Simulation summary

* hydroxylated monoclinic HfO$_2$($\bar{1}$11) surface carrying 2.3 terminal and 2.3 bridging OH per nm², modified by Br substitution of OH at 3.1 per nm², recoil ejection of Br from the surface, bromine at a depth of 0.29 Å from the slab's highest atom, attached through 2 Br–Hf bonds, recoiling perpendicularly outward, 0 K, 1.31 nm² cell: r2SCAN molecular dynamics (remark: not checked against measurements) outward kinetic energy left to the Br once it has escaped (estimated after a recoil of 6.36 eV) 0.36 eV, outward kinetic energy left to the Br once it has escaped (estimated after a recoil of 7.474 eV) 1.57 eV